First-principles data

We ran r²SCAN+rVV10 on KAl₃SnP₄ (space group P6₃mc) and found that its shear modulus μ is 38 GPa and its tensile modulus is 96 GPa.
When KFePt₂O₆ (space group P-31m) is calculated with r²SCAN+U, the shear modulus μ is 25 GPa and the tensile modulus is 64 GPa.
When chalcopyrite TlAgS₂ is calculated with r²SCAN, the shear modulus μ is 13 GPa and the tensile modulus is 36 GPa.
We ran r²SCAN+rVV10 on CsB₃Se₅ (space group P2₁2₁2₁) and found that its shear modulus μ is 10 GPa and its tensile modulus is 23 GPa.
We ran r²SCAN on RuGe (space group Pnma) and found that its shear modulus μ is 87 GPa and its tensile modulus is 227 GPa.
We ran r²SCAN+U on α-CoV2O6 (space group C2/m) and found that its shear modulus μ is 39 GPa and its tensile modulus is 96 GPa.
We ran r²SCAN on Tb2Hf2O7 (space group Fd-3m) and found that its shear modulus μ is 105 GPa and its tensile modulus is 264 GPa.
We ran r²SCAN on Na₃Al₃W₂O₁₂ (space group Ia-3d) and found that its shear modulus μ is 72 GPa and its tensile modulus is 179 GPa.
When Pt₇Ga (space group Fm-3m) is calculated with r²SCAN, the shear modulus μ is 58 GPa and the tensile modulus is 163 GPa.
When CuZnSe2 (space group I-42d) is calculated with r²SCAN, the shear modulus μ is 15 GPa and the tensile modulus is 43 GPa.
When SrPdO₃ (space group Pnma) is calculated with r²SCAN+rVV10, the shear modulus μ is 70 GPa and the tensile modulus is 183 GPa.
When Li₂IrSb (space group F-43m) is calculated with r²SCAN+rVV10, the shear modulus μ is 38 GPa and the tensile modulus is 103 GPa.
When ZnGaAl₂ (space group R-3m) is calculated with r²SCAN+rVV10, the shear modulus μ is 23 GPa and the tensile modulus is 64 GPa.
We ran r²SCAN on trisodium phosphate (space group I-42m) and found that its shear modulus μ is 24 GPa and its tensile modulus is 63 GPa.
When Ga₈Bi₃Sb₅ (space group P-4) is calculated with r²SCAN+rVV10, the shear modulus μ is 31 GPa and the tensile modulus is 77 GPa.
When SrMg2Ga2N4 (space group P4/m) is calculated with r²SCAN, the shear modulus μ is 70 GPa and the tensile modulus is 179 GPa.